Computed values

When HNaSe (P4mm) is calculated with rev-vdW-DF2, the E_form is -0.50 eV/atom. As measured, HNaSe (phase not stated) has a formation enthalpy of -27.8 kcal/mol (298 K).

We ran HSE06 on AlGa2HfZn3 (P1) (remark: doubtful: it includes the strain energy of another functional's geometry) and found that its E_form is -0.20 eV/atom.

We ran SOGGA on HfS6Se2Sn3 (P3m1) (remark: doubtful: it includes the strain energy of another functional's geometry) and found that its E_form is -0.70 eV/atom.

When Ag2Bi2CuFr3 (P-1) (P-1-type order, 33% pairs of dissimilar atoms) is calculated with PET-MAD-S 1.6 (machine-learned potential), the E_form is -0.22 eV/atom.

We ran PET-OMat-S (machine-learned potential) on Ag2Co2Cu (I4mm) and found that its E_form is 0.17 eV/atom.

When Fe2S2Tl (I4/mmm) is calculated with PET-OMat-S (machine-learned potential), the E_form is -0.41 eV/atom.

We ran WC on HgMg2Se4Sn (C2/m) and found that its E_form is -0.82 eV/atom.

When PbCdSe2 (I-42d) is calculated with HSE06, the E_form is -0.55 eV/atom.

When As6BiGa4In4Sb (Pm) is calculated with PBEsol, the E_form is -0.12 eV/atom.

We ran PBEsol on KN5O2P (P2_1/c) and found that its E_form is -0.11 eV/atom.

We ran r2SCAN on thortveitite-type Ge2In2O7 (C2/m) and found that its E_form is -1.87 eV/atom.

When Cd2CoNPt (P4/mmm) is calculated with PBEsol, the E_form is 0.17 eV/atom.

When Ag2GaPtSc4 (R-3m) is calculated with PBEsol, the E_form is -0.65 eV/atom.

We ran OFR2 on Sn3HgZn3S7 (R3m) (remark: doubtful: it includes the strain energy of another functional's geometry) and found that its E_form is -0.45 eV/atom.

When LuPt2Al (Fm-3m) is calculated with PBEsol, the E_form is -1.04 eV/atom.

When SbTeU (I4/mmm) is calculated with HSE06 (remark: doubtful: it includes the strain energy of another functional's geometry), the E_form is -1.08 eV/atom.

We ran r2SCAN-L on CaCo4Mg (F-43m) and found that its E_form is 0.02 eV/atom.

When Fe11Si (Cmmm) (ferromagnetic configuration) is calculated with PBEsol, the E_form is -0.12 eV/atom.

When Ti3Ru4Zn (R-3m) is calculated with r2SCAN, the E_form is -0.66 eV/atom.

When Co2Rh3Ru (P3m1) is calculated with LDA (remark: doubtful: it includes the strain energy of another functional's geometry), the E_form is 0.12 eV/atom.

We ran PBEsol on FeSnAl (I4mm) and found that its E_form is -0.02 eV/atom.

When Sc3Ga2Al3P8 (Cmm2) is calculated with PBEsol, the E_form is -0.60 eV/atom.

When GeLaNO2 (Pmma) is calculated with r2SCAN, the E_form is -2.06 eV/atom.

We ran HSE06 on MgZr2Pt4Zn (R-3m) (remark: doubtful: it includes the strain energy of another functional's geometry) and found that its E_form is -1.03 eV/atom.

We ran PBEsol on ordered AlTe0.5S0.5 (P4/mmm) and found that its E_form is -0.29 eV/atom.

When Se2Te4V3 (P3m1) is calculated with SCAN (remark: doubtful: it includes the strain energy of another functional's geometry), the E_form is -0.48 eV/atom.

When Ca4PtAg (C2/c) is calculated with rMS-RPBEl (remark: doubtful: it includes the strain energy of another functional's geometry), the E_form is -0.42 eV/atom.

When AlAsIn2P2 (P3m1) is calculated with LAK (remark: doubtful: it includes the strain energy of another functional's geometry), the E_form is -0.49 eV/atom.

We ran r2SCAN on ordered Cd0.2Hg0.6Zn0.2Se (Imm2) and found that its E_form is -0.45 eV/atom.

When CrS6V2 (C2/m) is calculated with rev-vdW-DF2, the E_form is -0.93 eV/atom.

When CsI4MgRb (Cmcm) is calculated with PET-MAD-S 1.6 (machine-learned potential), the E_form is -1.67 eV/atom.

When Co7Pt3 (Amm2) is calculated with MACE-MPA-0 (machine-learned potential), the E_form is -0.05 eV/atom.